HgCrSbCl6 (space group #149), 121Sb nuclear gamma resonance (NGR) spectrum / r2SCAN+rVV10 / δ_IS (Sb, rel. to InSb): -10.70 mm/s / electric quadrupole interaction parameter eQV_zz for antimony: -1.06 mm/s / principal component of the electric field gradient at the antimony site: 2.41 ×10²¹ V/m² / antimony electric field gradient (EFG) asymmetry parameter: 0.07
K2BaCdBiSb (space group #26), 121Sb nuclear gamma resonance (NGR) spectrum / r2SCAN+rVV10 / δ_IS (Sb, rel. to InSb): 0.78 mm/s / electric quadrupole interaction parameter eQV_zz for antimony: 9.90 mm/s / principal component of the electric field gradient at the antimony site: -22.6 ×10²¹ V/m² / antimony electric field gradient (EFG) asymmetry parameter: 0.92
Sc4GeCSb (space group #63), 121Sb nuclear gamma resonance (NGR) spectrum / r2SCAN / δ_IS (Sb, rel. to InSb): 1.78 mm/s / electric quadrupole interaction parameter eQV_zz for antimony: 3.23 mm/s / principal component of the electric field gradient at the antimony site: -7.36 ×10²¹ V/m² / antimony electric field gradient (EFG) asymmetry parameter: 0.16
CdGaSbTe (space group R3m), 121Sb Mössbauer spectrum / r2SCAN+rVV10 / δ_IS (Sb, rel. to InSb): 0.63 mm/s / electric quadrupole interaction parameter eQV_zz for antimony: 4.55 mm/s / principal component of the electric field gradient at the antimony site: -10.4 ×10²¹ V/m² / antimony electric field gradient (EFG) asymmetry parameter: 0.00
La7SbP5 (space group #63), 121Sb nuclear gamma resonance (NGR) spectrum / r2SCAN+rVV10 / δ_IS (Sb, rel. to InSb): 1.14 mm/s / electric quadrupole interaction parameter eQV_zz for antimony: 3.75 mm/s / principal component of the electric field gradient at the antimony site: -8.56 ×10²¹ V/m² / antimony electric field gradient (EFG) asymmetry parameter: 0.65
orthorhombic zinc monoantimonide, 121Sb nuclear gamma resonance (NGR) spectrum / r2SCAN / δ_IS (Sb, rel. to InSb): 0.00 mm/s / electric quadrupole interaction parameter eQV_zz for antimony: -8.86 mm/s / principal component of the electric field gradient at the antimony site: 20.2 ×10²¹ V/m² / antimony electric field gradient (EFG) asymmetry parameter: 0.56
CoMo2Sb2O10 (space group #15), 121Sb nuclear gamma resonance (NGR) spectrum / r2SCAN / δ_IS (Sb, rel. to InSb): -4.09 mm/s / electric quadrupole interaction parameter eQV_zz for antimony: 17.18 mm/s / principal component of the electric field gradient at the antimony site: -39.2 ×10²¹ V/m² / antimony electric field gradient (EFG) asymmetry parameter: 0.17
MnAm2SbO7 (space group #74), 121Sb nuclear gamma resonance (NGR) spectrum / r2SCAN / δ_IS (Sb, rel. to InSb): 7.49 mm/s / electric quadrupole interaction parameter eQV_zz for antimony: -6.08 mm/s / principal component of the electric field gradient at the antimony site: 13.9 ×10²¹ V/m² / antimony electric field gradient (EFG) asymmetry parameter: 0.38
SrMgSbF (space group #129), 121Sb nuclear gamma resonance (NGR) spectrum / r2SCAN / δ_IS (Sb, rel. to InSb): 1.24 mm/s / electric quadrupole interaction parameter eQV_zz for antimony: -0.79 mm/s / principal component of the electric field gradient at the antimony site: 1.81 ×10²¹ V/m² / antimony electric field gradient (EFG) asymmetry parameter: 0.00
Na2CeSb2S6 (space group C2/m), 121Sb Mössbauer spectrum / r2SCAN+rVV10 / δ_IS (Sb, rel. to InSb): -8.51 mm/s / electric quadrupole interaction parameter eQV_zz for antimony: -1.78 mm/s / principal component of the electric field gradient at the antimony site: 4.07 ×10²¹ V/m² / antimony electric field gradient (EFG) asymmetry parameter: 0.19
MnSbSe (space group #14), 121Sb nuclear gamma resonance (NGR) spectrum / r2SCAN / δ_IS (Sb, rel. to InSb): -2.03 mm/s / electric quadrupole interaction parameter eQV_zz for antimony: -20.31 mm/s / principal component of the electric field gradient at the antimony site: 46.3 ×10²¹ V/m² / antimony electric field gradient (EFG) asymmetry parameter: 0.22
La6Sb4O12Te3 (space group #227), 121Sb nuclear gamma resonance (NGR) spectrum / r2SCAN / δ_IS (Sb, rel. to InSb): -3.35 mm/s / electric quadrupole interaction parameter eQV_zz for antimony: 14.18 mm/s / principal component of the electric field gradient at the antimony site: -32.3 ×10²¹ V/m² / antimony electric field gradient (EFG) asymmetry parameter: 0.00
NiSbAs (space group #31), 121Sb nuclear gamma resonance (NGR) spectrum / r2SCAN / δ_IS (Sb, rel. to InSb): -1.01 mm/s / electric quadrupole interaction parameter eQV_zz for antimony: -4.38 mm/s / principal component of the electric field gradient at the antimony site: 10.0 ×10²¹ V/m² / antimony electric field gradient (EFG) asymmetry parameter: 0.48
Ni5Pt6Sb (space group Immm), 121Sb Mössbauer spectrum / r2SCAN / δ_IS (Sb, rel. to InSb): 2.14 mm/s / electric quadrupole interaction parameter eQV_zz for antimony: -1.70 mm/s / principal component of the electric field gradient at the antimony site: 3.87 ×10²¹ V/m² / antimony electric field gradient (EFG) asymmetry parameter: 0.08
Sc6SbP3S2 (space group #12), 121Sb nuclear gamma resonance (NGR) spectrum / r2SCAN / δ_IS (Sb, rel. to InSb): 1.29 mm/s / electric quadrupole interaction parameter eQV_zz for antimony: 0.95 mm/s / principal component of the electric field gradient at the antimony site: -2.16 ×10²¹ V/m² / antimony electric field gradient (EFG) asymmetry parameter: 0.60
Fe4GaSb12 (space group #204), 121Sb nuclear gamma resonance (NGR) spectrum / r2SCAN / δ_IS (Sb, rel. to InSb): -0.84 mm/s / electric quadrupole interaction parameter eQV_zz for antimony: 8.38 mm/s / principal component of the electric field gradient at the antimony site: -19.1 ×10²¹ V/m² / antimony electric field gradient (EFG) asymmetry parameter: 0.65